H$_{13}$LiMg$_{4}$Os$_{2}$ [P6$_{3}$/mmc]
functional: GW (G0W0 from r²SCAN)
computed least direct gap: 5.12 eV
quasiparticle weight at valence top: 0.78
quasiparticle weight at conduction bottom: 0.82
computed band gap with spin-orbit coupling: 4.97 eV
computed least direct gap with spin-orbit coupling: 4.99 eV

Ba$_{4}$OP$_{2}$ [I4/mmm]
functional: HSE06
computed least direct gap: 1.28 eV
computed band gap with spin-orbit coupling: 1.26 eV

Ag$_{2}$Cs$_{2}$HfS$_{4}$ [C222]
functional: HSE06
computed least direct gap: 3.66 eV
computed band gap with spin-orbit coupling: 3.15 eV
computed least direct gap with spin-orbit coupling: 3.64 eV

As$_{2}$S$_{4}$Sn$_{3}$Te$_{2}$ [R$\bar{3}$m]
functional: HSE06
computed least direct gap: 0.23 eV
computed band gap with spin-orbit coupling: 0.19 eV
computed least direct gap with spin-orbit coupling: 0.22 eV